Compound, Space group, Functional, Result
Nb6Tc7Al(10-10) surface, "R-3, #148", DFT-r2SCAN, workfunction 4.26 eV
Al2GeSb2SiO12, "Cmm2, #35", r2SCAN+rVV10, volumetric mass density 5.70 g/cm^3; energy relative to the most stable decomposition products 26 meV/atom; E_coh 5.51 eV atom⁻¹